Computed values

formula, case, theory, remark, peak cross-section of the O K-edge absorption (1st of 2 peaks) [Mb], peak cross-section of the O K-edge absorption (2nd of 2 peaks) [Mb]
a-InGaZnO4 at a low density of 5.53 g/cm³, "O atom (neighbours Ga at 1.85 Å (which has 4 O), Zn at 1.89 Å (4 O), In at 2.10 Å (5 O)), pristine structure from quench run 3, 1 eV line broadening, absolute energy scale set by the measured peak of ZnO", r²SCAN with half a core hole, not checked against measurements; a learned potential made the glass, 0.94, 0.94